Calculated properties

r²SCAN run on non-crystalline In-Ga oxide of metal composition In:Ga = 1:1, 36 Ga atoms, sample 5, generated by quenching, no defect introduced (remark: not checked against measurements; a learned potential made the glass) finished: Ga 1s XPS binding energy shift from the all-Ga average (initial-state approximation, mean of the 23 sites coordinated to 4 O) = 0.00 eV, Ga 1s XPS binding energy shift from the all-Ga average (initial-state approximation, mean of the 11 sites coordinated to 5 O) = 0.04 eV